Simulation summary

DFT-LDA predicts that ZrSn3C4 in P-43m (+1.5% uniaxial strain along [001], other dimensions held) (remark: doubtful) has a direction-averaged hole mass mh (harmonic mean) of 0.709 m0.
r2SCAN meta-GGA predicts that a freestanding sheet of TiBr2 (titanium bromide) (same cell size and shape as ZrBr2) (remark: doubtful: the gap is so narrow that the bands may be inverted) has a direction-averaged hole mass mh (harmonic mean) of 4.306 m0.
DFT-LDA gives tetragonal Na3CuO3 (sodium copper oxide) in P42/mnm (-0.75% (110) biaxial strain) (remark: doubtful) a direction-averaged hole mass mh (harmonic mean) of 6.710 m0.
GLLB-SC gives orthorhombic LiC (lithium carbide) in Immm (-2.25% biaxial strain parallel to (100), zero out-of-plane strain) a direction-averaged hole mass mh (harmonic mean) of 2.308 m0.
PBE+D3(BJ) gives monoclinic CaMgCl4 (calcium magnesium chloride) in C2/m (ordered, space group C2/m, 50% unlike pairs) a direction-averaged hole mass mh (harmonic mean) of 1.337 m0, a modulus of rigidity (Hill average) of 10.44 GPa, a Young's modulus (Voigt–Reuss–Hill average) of 26.42 GPa, a largest normal-mode wavenumber at the simulation cell's Brillouin-zone center of 341.7 cm-1 and an energy difference ΔE with respect to the P-3m1 ordered configuration of -10.55 meV/atom.
DFT (PBE) gives SnSi5C6 in Cm (+0.75% uniaxial strain along [001]) a direction-averaged hole mass mh (harmonic mean) of 0.695 m0, a strain-induced change in total energy of 0.821 meV/atom and a uniaxial stress (tension positive) of 3.285 GPa.
WC gives half-Heusler TaFeSb a direction-averaged hole mass mh (harmonic mean) of 0.927 m0, a modulus of rigidity (Hill average) of 94.86 GPa, a Young's modulus (Voigt–Reuss–Hill average) of 244.3 GPa, a c11 of 353.9 GPa and a c12 of 110.9 GPa.
DFT (PBE) gives YScGaN3 in P3m1 a direction-averaged hole mass mh (harmonic mean) of 0.627 m0.
GLLB-SC predicts that tetragonal Na2HgO2 (sodium mercury oxide) in I4/mmm (remark: doubtful) has a direction-averaged hole mass mh (harmonic mean) of 2.295 m0.
DFT (PBE) predicts that monoclinic SnGe2STe2 in Cm (ε_[010] = +1%, uniaxial) (remark: doubtful) has a direction-averaged hole mass mh (harmonic mean) of 0.173 m0.
r2SCAN meta-GGA predicts that orthorhombic SrBaTi2O6 (strontium barium titanium oxide) in Amm2 (remark: doubtful) has a direction-averaged hole mass mh (harmonic mean) of 1.237 m0.
r2SCAN+rVV10 gives ZrSn2S3Se3 in Cm a direction-averaged hole mass mh (harmonic mean) of 0.424 m0.
DFT (PBE) predicts that HfTiSiGeO8 in I-4m2 (on the lattice of HfZrSiGeO8) has a direction-averaged hole mass mh (harmonic mean) of 2.516 m0.
DFT (PBE) gives orthorhombic PbAl2HfO6 (lead aluminum hafnium oxide) in Imm2 a direction-averaged hole mass mh (harmonic mean) of 1.296 m0.
DFT (PBEsol) gives monoclinic HfSi2O6 in C2 a direction-averaged hole mass mh (harmonic mean) of 3.711 m0.
PBE+D3(BJ) predicts that W2S3Te in Pmc21 (-3.6% uniaxial strain along [100], other dimensions held) (remark: doubtful) has a direction-averaged hole mass mh (harmonic mean) of 1.217 m0.
DFT (PBE) gives tetragonal YTaO4 (yttrium tantalum oxide) in P-4m2 a direction-averaged hole mass mh (harmonic mean) of 1.410 m0.
GLLB-SC predicts that rhombohedral Al2Se3 (aluminum selenide) in R3 (remark: doubtful) has a direction-averaged hole mass mh (harmonic mean) of 0.641 m0.
r2SCAN meta-GGA gives tetragonal LiBPbO4 in I-4 a direction-averaged hole mass mh (harmonic mean) of 2.555 m0.
r2SCAN meta-GGA gives GeSiO4 in P63 (at 3 GPa) a direction-averaged hole mass mh (harmonic mean) of 2.041 m0.
DFT (PBE) predicts that orthorhombic InGa3AlN5 (indium gallium aluminum nitride) in Imm2 has a direction-averaged hole mass mh (harmonic mean) of 0.366 m0.
r2SCAN meta-GGA predicts that tetragonal GaAl2Sb3 (gallium aluminum antimonide) in I-4m2 (+1% [001] uniaxial strain, lateral dimensions fixed) has a direction-averaged hole mass mh (harmonic mean) of 0.153 m0.
BLYP gives triclinic SnSiGe2O8 in P-1 (-0.5% (001) biaxial strain) a direction-averaged hole mass mh (harmonic mean) of 1.477 m0, a strain-induced change in total energy of 0.671 meV/atom and an average in-plane stress (tensile positive) of -1.699 GPa.
DFT-LDA predicts that CsRbAgSbCl6 in F-43m has a direction-averaged hole mass mh (harmonic mean) of 0.386 m0.
PW91 gives orthorhombic Sr2TiSnO6 (strontium titanium tin oxide) in Pmm2 (remark: doubtful) a direction-averaged hole mass mh (harmonic mean) of 1.129 m0.
r2SCAN meta-GGA gives rhombohedral LiNbS3 (lithium niobium sulfide) in R3c a direction-averaged hole mass mh (harmonic mean) of 0.821 m0.
optB88-vdW gives NaH2N in I-4 (at 2 GPa) (remark: doubtful) a direction-averaged hole mass mh (harmonic mean) of 4.677 m0.
r2SCAN meta-GGA gives LaB2O4Cl in P-1 (at 4 GPa) (remark: doubtful) a direction-averaged hole mass mh (harmonic mean) of 2.007 m0.
DFT (PBEsol) gives monoclinic AgCu7O4 (silver copper oxide) in C2/m (+4.5% (001) biaxial strain) a direction-averaged hole mass mh (harmonic mean) of 1.002 m0, a strain-induced change in total energy of 6.818 meV/atom and an average in-plane stress (tensile positive) of 1.912 GPa.
DFT-LDA predicts that defect chalcopyrite CdAl2Te4 (-1.5% (001) biaxial strain) has a direction-averaged hole mass mh (harmonic mean) of 0.261 m0, a strain-induced change in total energy of 1.912 meV/atom and an average in-plane stress (tensile positive) of -0.660 GPa.
GFN1-xTB (tight binding) predicts that W3MoSe8 in Imm2 (-1.5% uniaxial strain along [001]) has a direction-averaged hole mass mh (harmonic mean) of 1.256 m0.
r2SCAN+D3(BJ) predicts that monoclinic Bi4AsO4I in C2/m has a direction-averaged hole mass mh (harmonic mean) of 0.217 m0.